Computed values

elementary step SiBr2* → SiBr* + Br* on the Si-terminated (10-12) surface of NbSi2 at a preadsorbed Si coverage of 15.6 nm⁻², supercell area of 1.53 nm² / r²SCAN+rVV10//rev-vdW-DF2 (remark: not checked against measurements; the surface itself rearranges; an adsorbed state may be short-lived; the layer rearranges into a lower form than its reference; the layer has a lower arrangement that the search missed; the layer is metastable) / surface reaction energy ΔE, each adsorbate in its own cell -0.45 eV
the reaction Ta(NH2)(Cp)* → Ta(NH2)* + (Cp)* on N-terminated ε-TaN(10-11) / optB88-vdW//rev-vdW-DF2 (remark: this method puts whole depositions too far uphill) / surface reaction energy ΔE, each adsorbate in its own cell 0.73 eV
GaF3(01-12) with an extra GaF3 formula unit, ligand transfer F* + SiCl4 → Cl* + SiFCl3, which hands Cl to the added Ga atom (originally bonded to 6 F), 2.01 nm² supercell / RPBE//r²SCAN+rVV10 (remark: not checked against measurements; the product has a lower form) / ΔE (separated reactants → separated products) -0.45 eV
reaction Al(CH3CH(CH2)CH3)2(Cp)* → Al(CH3CH(CH2)CH3)(Cp)* + CH3CH(CH2)CH3* on Al/Cu-terminated θ-CuAl2(101) / rev-vdW-DF2 (remark: this method puts whole depositions too far uphill) / surface reaction energy ΔE, each adsorbate in its own cell -0.12 eV
adsorbed NH2 + adsorbed O → adsorbed NH + adsorbed OH on Al-terminated NiAl(100) / rev-vdW-DF2 (remark: not checked against measurements) / surface reaction energy ΔE, each adsorbate in its own cell 0.78 eV
surface reaction cyclo[C(CH2CH3)(SiCl2)CHCHCHCH](ads) → EtCp(ads) + SiCl2(ads) on CoSi2(110) with mixed Co/Si termination / RPBE//rev-vdW-DF2 (remark: not checked against measurements) / surface reaction energy ΔE, each adsorbate in its own cell -0.23 eV
amorphous hydrogenated silicon carbide (a-SiC:H) containing 42 at.% hydrogen (Si40C44H60 model), reaction Si-C + HBr → Si-Br + H-C of one molecule with one Si-C bond, a single bond of length 1.9 Å selected for low TS energy, target Si bound to 4 C, departing C bound to 4 Si at 84°, 104° and 136° from the bond / r²SCAN+rVV10 (remark: this method missed its lab check on reaction energies; the glass is a bond-switching model) / energy of the product minus that of the free molecule plus the empty glass 0.27 eV
Si(111), with one H on each top Si atom, etch step (*Si)3SiH + Br(g) → (*Si)3Si• + HBr(g) (Br• taking H), 1.15 nm² cell / r²SCAN+rVV10 (remark: not checked against measurements; the product is barely a minimum; without the halogen atom's spin-orbit coupling) / energy of reaction from infinitely separated reactants to surface-bound products prior to desorption -0.81 eV
CHCHCHCHCO(a) → CCHCHCHCO(a) + H(a) on the Pt(111) facet / rev-vdW-DF2 (remark: not checked against measurements) / surface reaction energy ΔE, each adsorbate in its own cell -0.04 eV
CH2* → CH* + H* on the Si-terminated MnP-type RhSi(011) surface (b < a < c setting) with 12.6 Si nm⁻² preadsorbed, supercell area of 1.58 nm² / RPBE//rev-vdW-DF2 (remark: not checked against measurements; the search may have missed a lower arrangement of the layer) / surface reaction energy ΔE, each adsorbate in its own cell -0.32 eV
HCOOH* dissociating to HCO* + OH* on Ir(111) carrying 1.9 preadsorbed (Cp) per square nanometre, supercell area of 1.61 nm² / RPBE//rev-vdW-DF2 (remark: not checked against measurements; the layer has a lower arrangement that the search missed) / surface reaction energy ΔE, each adsorbate in its own cell 0.13 eV
surface reaction SiH4_ad → SiH3_ad + H_ad on Si-terminated NiSi2(111) in the presence of 15.6 coadsorbed Ni per nm², supercell area of 1.15 nm² / rev-vdW-DF2 (remark: not checked against measurements) / surface reaction energy ΔE, each adsorbate in its own cell -0.16 eV
reaction Rh(EtCp)(cod)* → Rh(EtCp)* + cod* on Rh(211), cod: 1,5-cyclooctadiene / RPBE//rev-vdW-DF2 (remark: this method puts whole depositions too far uphill; an adsorbate's ring lies on the surface, and has nearly left its metal) / surface reaction energy ΔE, each adsorbate in its own cell -2.25 eV
otherwise H-passivated Si(111) surface, reaction F* + H* → HF(g) (recombinative desorption) at two neighbouring top atoms (Si-F and Ge-H), 1.15 nm² supercell / r²SCAN+rVV10 (remark: not checked against measurements; a state with two lone dangling bonds may have a lower, spin-polarized form) / energy change of reaction, final state = separated products 3.07 eV
Rh(CH2CHCH2)(CH2CHCH)(ads) → Rh(CH2CHCH2)(ads) + CH2CHCH(ads) on RhAl(110) (Al/Rh termination, Al precoverage 11.9 nm⁻²), supercell area of 1.01 nm² / rev-vdW-DF2 (remark: this method puts whole depositions too far uphill) / surface reaction energy ΔE, each adsorbate in its own cell -1.29 eV
the reaction CH3OH* → CH3* + OH* on Mo(110) precovered with 2.3 (Cp) per nm², 1.75 nm² cell / rev-vdW-DF2 (remark: not checked against measurements) / surface reaction energy ΔE, each adsorbate in its own cell -1.89 eV
Zr2Al2O7 with an amorphous structure, reaction Al-O + H2 → Al-H + H-O of one molecule with one Al-O bond, local geometry of one site picked for a low-energy final state: 1.81 Å bond from the attacked Al (5 O ligands) to the leaving O (bound to 2 Al and 1 Zr, angles to the bond 104° and 136°) / r²SCAN on r²SCAN+rVV10 geometries (remark: the same calculation in r2SCAN+rVV10 missed its lab check on reaction energies; a learned potential made the glass; other bonds change too; the search is unsure in glasses with a metal; the attacked bond doesn't fully break) / energy of the product minus that of the free molecule plus the empty glass 1.00 eV
PH2* → PH* + H* on the Al-terminated Ni2Al3(10-11) surface / optB88-vdW//rev-vdW-DF2 (remark: not checked against measurements) / surface reaction energy ΔE, each adsorbate in its own cell -0.41 eV
elementary step Al(N(CH3)2)Br2* → AlBr2* + N(CH3)2* on Al-terminated D0_23 ZrAl3(110) / r²SCAN+rVV10//rev-vdW-DF2 (remark: this method puts whole depositions too far uphill) / surface reaction energy ΔE, each adsorbate in its own cell 0.03 eV
SiFI2* → SiI2* + F* on the Si-terminated Mo5Si3(110) surface / r²SCAN+rVV10//rev-vdW-DF2 (remark: not checked against measurements) / surface reaction energy ΔE, each adsorbate in its own cell -0.14 eV
the reaction CH3NH* → CH2NH* + H* on Mo/Si-terminated tetragonal MoSi2(110) / rev-vdW-DF2 (remark: not checked against measurements) / surface reaction energy ΔE, each adsorbate in its own cell -0.04 eV
InGaZnO4 with an amorphous structure, reaction Ga-O + H2O → Ga-OH + H-O of one molecule with one Ga-O bond, at one 2.13 Å bond picked for a low transition state, with the attacked Ga bonded to 5 O, and the leaving O to 2 Zn, 1 In and 1 Ga at angles of 93°, 121° and 129° to the bond / r²SCAN on r²SCAN+rVV10 geometries (remark: the same calculation in r2SCAN+rVV10 missed its lab check on reaction energies; a learned potential made the glass; other bonds change too; the search is unsure in glasses with a metal; the molecule falls apart with no barrier) / energy of the product minus that of the free molecule plus the empty glass -0.16 eV
hydroxylated m-HfO2(-111) (2.3 terminal OH nm⁻², 2.3 bridging OH nm⁻²), reaction O-H* + O-AlMe2* → (O)2AlMe* + CH4 (later ligand exchange; following O-H* + AlMe3 → O-AlMe2* + CH4; the grafted Al is bonded to one O and one OH of the surface), cell area 1.31 nm² / rev-vdW-DF2//r²SCAN+rVV10 (remark: not checked against measurements) / energy of reaction including desorption of the gaseous product 0.22 eV / best-site reaction energy to the separated products 0.00 eV / reaction energy excluding product desorption 0.07 eV / desorption energy of the gaseous byproduct 0.15 eV
otherwise clean 2×2-reconstructed InP(111)A, reaction H* + H* → H2(g) (recombinative desorption) at two bonded surface atoms (In-H and P-H), 1.80 nm² supercell / rev-vdW-DF2//r²SCAN+rVV10 (remark: not checked against measurements) / energy change of reaction, final state = separated products -0.04 eV / reaction energy, final state = products on the surface before desorption -0.08 eV / desorption energy E_des (gaseous product) 0.04 eV
hydrogenated amorphous silicon carbonitride (a-SiCN:H, 21 at.% H, Si46N32C26H28 cell), reaction Si-H + HBr → Si-Br + H2 of one molecule with one Si-H bond, at one 1.49 Å bond picked for a low transition state, with the attacked Si bonded to H at 1.49, N at 1.81, C at 1.94 and C at 2.13 Å, and the leaving H to 1 Si / r²SCAN+rVV10 (remark: this method missed its lab check on reaction energies; the glass is a bond-switching model; this glass's gap and easiest reactions may be those of defects) / reaction energy (relative to the gas-phase molecule and pristine glass, by-product in the gas phase, negative if exothermic) -0.80 eV
amorphous SiO2 surface with an OH density of 4.1 nm⁻², reaction O-H* + O-GeF3* → (O)2GeF2* + HF (later ligand exchange; following O-H* + GeF4 → O-GeF3* + HF; the grafted Ge is bonded to one O and one OH of the surface), 1.45 nm² supercell / r²SCAN+rVV10 (remark: not checked against measurements; one patch of a glass that a learned potential made) / energy change of reaction, final state = separated products 0.70 eV / reaction energy, final state = products on the surface before desorption 0.47 eV / desorption energy E_des (gaseous product) 0.23 eV
reaction Hf(CH3)2(Cp)* → Hf(CH3)2* + (Cp)* on Hf/N-terminated HfN(100) / RPBE//rev-vdW-DF2 (remark: this method puts whole depositions too far uphill) / surface reaction energy ΔE, each adsorbate in its own cell 0.73 eV
decomposition of adsorbed SiClCH3 to adsorbed CH3 and adsorbed SiCl on Si/Ti-terminated Ti5Si3(0001) / r²SCAN+rVV10//rev-vdW-DF2 (remark: not checked against measurements; run without spin, with rev-vdW-DF2's change with spin added; the program warned about an electronic state) / surface reaction energy ΔE, each adsorbate in its own cell -0.16 eV
CH3CHCHC* dissociation to CH2CHCHC* and H* on NiSi(010) with mixed Ni/Si termination (indexed with b < a < c) / rev-vdW-DF2 (remark: not checked against measurements) / surface reaction energy ΔE, each adsorbate in its own cell 0.03 eV
amorphous HfSiO4, reaction Si-O + HBr → Si-Br + H-O of one molecule with one Si-O bond, at one 1.62 Å bond picked as typical, with the attacked Si bonded to 4 O, and the leaving O to 2 Si at an angle of 138° to the bond / rev-vdW-DF2 on r²SCAN+rVV10 geometries (remark: the same calculation in r2SCAN+rVV10 missed its lab check on reaction energies; a learned potential made the glass; other bonds change too; the search is unsure in glasses with a metal) / energy of the product minus that of the free molecule plus the empty glass 0.53 eV
step in which adsorbed NiCl2 and adsorbed Zn react to give adsorbed NiCl and adsorbed ZnCl on Ni(111) / r²SCAN+rVV10//rev-vdW-DF2 (remark: this method puts whole depositions too far uphill) / surface reaction energy ΔE, each adsorbate in its own cell 0.32 eV
amorphous SiOCN with 11% H (modelled as Si40O40N18C10H14), reaction Si-C + CH3OH → Si-OCH3 + H-C of one molecule with one Si-C bond, at one 1.86 Å bond picked as typical, with the attacked Si bonded to 2 O, 1 N and 1 C, and the leaving C to 2 H and 2 Si at angles of 109°, 110° and 112° to the bond / PBE0-D3(BJ) on r²SCAN+rVV10 geometries (remark: the same calculation in r2SCAN+rVV10 missed its lab check on reaction energies; the glass is a bond-switching model; other bonds change too) / energy of the product minus that of the free molecule plus the empty glass 1.47 eV